DFT results

Ru5Al2In in Cmmm by DFT-r2SCAN -> formation energy -0.2 eV per atom
Ni2Ag6In in Immm by DFT (LDA) (remark: doubtful: it includes the strain energy of another functional's geometry) -> formation energy 0.1 eV per atom
intermetallic Pt4CoRhCu8 in P2/m, No. 10 by DFT-PBEsol -> avg. NN distance at the Rh site (12 neighbors) 2.604 Å
barium palladium fluoride (BaPdF5) in Immm, No. 71, under biaxial strain of +0.5% in the (001) plane by MACE-MPA-0 (machine-learned potential) -> energy difference ΔE with respect to the unstrained lattice 0.403 meV/atom, mean in-plane stress (negative in compression) 0.642 GPa
intermetallic Pu3Al in P4mm, No. 99 by r2SCAN-L -> net magnetic moment μ 0.0 μB/atom
ordered SrZr0.5Ti0.5O3 in C2/m, No. 12 by DFT-PBEsol -> Debye temperature from elastic constants 498.4 K
Fe4IrAl5 in P4/mmm by DFT-PBEsol -> average DOS within approximately ±0.2 eV of the Fermi level 0.897 states/eV per atom, DOS spin polarization near EF -68.41 %, highest spin moment of any atom 0.762 μB
ordered In0.6Al0.4P0.8Sb0.2 in R3m, No. 160 by mTASK -> orientationally averaged effective hole mass (harmonic average) 0.299 m₀
Sc5P4S in I4/mmm, No. 139, under an applied pressure of 9 GPa by DFT-r2SCAN -> relative change in volume ΔV/V0 -7.277 %
KCdFBrCl in Pm, Pm order with 43% unlike pairs by DFT-HSE06 -> calculated band gap 4.7 eV
C14H10Br4FeS9 in P-1, No. 2, under an applied pressure of 4 GPa by rVV10+SOC -> net magnetic moment μ 0.1 μB/atom
Sn3Ge7Si2 in Cm, No. 8, under biaxial strain of +2% in the (010) plane by DFT (LDA) -> average DOS within approximately ±0.4 eV of the Fermi level 0.169 states/eV per atom
ε-FeSi in P213, No. 198, (110) plane strained biaxially by -4.5%, remaining dimensions unchanged by DFT-HSE06 -> absorption edge at α = 10 μm⁻¹ 2.308 eV, R at 589 nm 38.58 %, optical constant n at 589 nm 4.248, absorption index k at 589 nm 0.352, optical constant n at 193 nm 2.877, absorption index k at 193 nm 1.846
C18H10Cl2O2Se2 in P-1, No. 2 by r2SCAN+D3(BJ)-ATM -> orientationally averaged effective hole mass (harmonic average) 5.983 m₀
ordered HgS0.5Te0.5 in R3m, No. 160 by Stillinger-Weber (force field) -> mean atomic volume 29 Å³ per atom
sodium silver thallium fluoride (Na2AgTlF6) in R3, No. 146, under an applied pressure of 7.5 GPa by DFT-HSE06 -> calculated band gap 2.8 eV